Simulation summary

DFT-PBEsol predicts that Mg2ZnO3 [I4/mmm] has an average volume per atom of 9.5 Å^3/atom. PET-MAD-S 1.6 (machine-learned potential) predicts that lutetium(III) selenide [R-3c, no. 167] has an average volume per atom of 27.1 Å^3/atom.